First-principles data

crystal	case	theory	remark	QTAIM charge of the reacting W atom in the transition state [e]	QTAIM charge of the reacting O atom in the transition state [e]	QTAIM charge of the reacting Cl atom in the transition state [e]	QTAIM charge of the reacting F atom in the transition state [e]
clean m-WO3(001)	etch step ClF3(g) → ClF (on 1 O) + 2 F (each on 1 W) (ClF3 breaking its Cl-F bond), in-plane supercell area: 1.08 nm2	r2SCAN+rVV10	the saddle covers only part of the step; the saddle may be that of another motion	3.24	-0.81	1.09	-0.65